Simulation summary

| Crystal | Symmetry | Case | Theory | a-axis lattice thermal conductivity [W/(m K)] | b-direction phonon thermal conductivity kph [W/(m K)] | Lattice thermal conductivity κl in the c direction [W/(m K)] |
|---|---|---|---|---|---|---|
| GaIrS3 | No. 11 | 600 K | r²SCAN+rVV10 | 5.9 | 15 | 0.93 |